We ran r²SCAN on the Zn 2p photoelectron line of ordered Cd0.25Zn0.75Te (P-43m) (reference: zinc, in space group 194) and found that its core-electron binding energy (CEBE) measured from the VB top is 1021.59 eV, its XPS binding energy shift is -0.21 eV, its initial-state CLS is -1.12 eV and its final-state contribution to the CLS is 0.90 eV.

We ran r²SCAN on KNb3O8 (Cmcm) (at 600 K) and found that its median mean free path of heat carriers is 3.1 nm, its median heat-carrier speed is 2.5 km s⁻¹ and its median lifetime of heat-carrying phonons is 1.3 ps.

When Zr6AlTe2 (P-62m) is calculated with r²SCAN, the Zr phonon band center is 142 cm⁻¹, the Al phonon band center is 307 cm⁻¹ and the Te phonon band center is 131 cm⁻¹.

We ran r²SCAN on YScSe3 (Pnma) (at 600 kelvin) and found that its 50% quantile of the κL-weighted phonon frequency distribution is 45 cm⁻¹ and its 90% quantile of the κL-weighted phonon frequency distribution is 171 cm⁻¹.